Computed values

Formula, Space group, System, Theory, Remark, Result
alpha-quartz SiO2, P3221, "B on Si's site next to interstitial Na, charge -1, spin 1/2, about C1 symmetry, nucleus: Na with 6 O at 2.14 to 2.49 Å, part of the defect, 3.02 Å from the atom with the most spin", HSE06 hybrid DFT, this charge is never the stable one, CQ(²³Na) -5.49 MHz; nuclear quadrupole coupling asymmetry η 0.45; local spin population from Voronoi analysis 0.003 electrons; atomic s spin population ρs (PAW sphere) 0.001 electrons
GaN, -, "nearest-neighbor Nᵢ–Fe(Ga) pair, charge +2, spin 2, about C1 symmetry, nucleus: Ga with 4 N at 1.93 to 1.97 Å, 3.19 Å from the atom with the most spin", HSE06 hybrid DFT, may be spin-contaminated; the isotropic part lacks core polarization, isotropic hyperfine parameter a(⁶⁹Ga) 8.40 MHz; dipolar hyperfine coupling T(⁶⁹Ga) (A∥ = A_iso + 2T) 1.25 MHz